Calculated properties

Within HSE06, the $\mathrm{Ca_{Sn}}$ defect in stannite-type CZTSe (on 1 of 4 sublattice sites) (remark: doubtful: it includes the strain energy of another functional's geometry) is found to have a substitution energy of -0.6 eV.

Within MACE-MPA-0 (machine-learned potential), the $\mathrm{Cl_{Se}}$ defect (site 1 of 3) in monoclinic La$_{6}$BiSe$_{5}$ (C2/m, monoclinic) (on 1 of 15 sublattice sites) is found to have a substitution energy of 0.7 eV.

The $\mathrm{As_{S}}$ defect in tetragonal CrAg$_{3}$S$_{4}$ (I$\bar{4}$2m, tetragonal) (on 1 of 16 sublattice sites) was studied in PET-OMat-S (machine-learned potential), where its substitution energy equals 1.2 eV.

Within HSE06, the $\mathrm{Co_{Fe}}$ defect in tetragonal ScFeGe (P4/nmm, tetragonal) (on 1 of 8 sublattice sites) (remark: doubtful: it includes the strain energy of another functional's geometry) is found to have a substitution energy of 0.4 eV.

In substituting for Si in beta-ZrSi (Cmcm) (1 in 12) was studied in r2SCAN+SOC, where its substitution energy equals 1.7 eV.

Within r2SCAN, Y substituting for In in In6GaN7 (R-3) (1 in 12) is found to have a substitution energy of -4.2 eV.

As substituting for Te (site 2 of 3) in In4HgTe3 (P2/c) (1 in 12) was studied in PET-OMAD-S (machine-learned potential), where its substitution energy equals 0.5 eV.

Li substituting for Zn (next to 6 Cu, 2 Pd and 4 Zn) in PdCu5Zn6 (C2/m) (1 in 18) was studied in LDA (remark: doubtful: it includes the strain energy of another functional's geometry), where its substitution energy equals 0.0 eV.